Simulation summary

crystal & case & method & remark & result \\
\hline
clean InP(110) & Si atom (in H2ISi; bonded to 2 H and I, and to P of the surface) of reacted SiH2I2 (split into H2ISi (on In and P) and I (on In)), adsorption density 0.68 nm⁻² & HSE06 ΔSCF on r2SCAN+rVV10 geometries & not checked against measurements; other products may be lower & core-level Si 2p3/2 binding-energy shift (relative to Si bonded to 2 H and 2 I in gaseous SiH2I2) -1.78 eV \\
Ge(100)-(2×1) with every dimer capped by one OH and one H, the OH groups aligned on one side of the row & Si atom (in C4H12NSi; bonded to 2 H and N, and to O of the surface) of the adsorbed product of the step O-H* + SiH2(NEt2)2 → O-SiH2(NEt2)* + HNEt2, adsorption density 0.78 nm⁻² & r2SCAN ΔSCF on r2SCAN+rVV10 geometries & not checked against measurements; the product may have lower forms & core-level Si 2p3/2 binding-energy shift (relative to Si bonded to 2 H and 2 N in gaseous SiH2(NEt2)2) -0.25 eV; initial-state part of the Si 2p3/2 shift (relative to Si bonded to 2 H and 2 N in gaseous SiH2(NEt2)2) 1.05 eV; final-state (screening) part of the Si 2p3/2 shift (relative to Si bonded to 2 H and 2 N in gaseous SiH2(NEt2)2) -1.30 eV \\
amorphous HfO2 with 6.7 F per nm² & Si atom (bonded to 2 N and 2 C) of intact adsorbed SiMe2(NMe2)2, coverage 0.84 per nm² & PBEsol ΔSCF on r2SCAN+rVV10 geometries & not checked against measurements; one small patch, and a learned potential made the glass; the surface is metastable, as it has a lower form & core-level Si 2p3/2 binding-energy shift (relative to Si bonded to 2 N and 2 C in gaseous SiMe2(NMe2)2) 1.48 eV \\
pristine (101) facet of anatase TiO$_{2}$ & Si atom (bonded to 3 H and N) of intact adsorbed SiH3(NiPr2), adsorption density 0.86 nm⁻² & PBEsol ΔSCF on r2SCAN+rVV10 geometries & not checked against measurements & core-level Si 2p3/2 binding-energy shift (relative to Si bonded to 3 H and N in gaseous SiH3(NiPr2)) -0.21 eV \\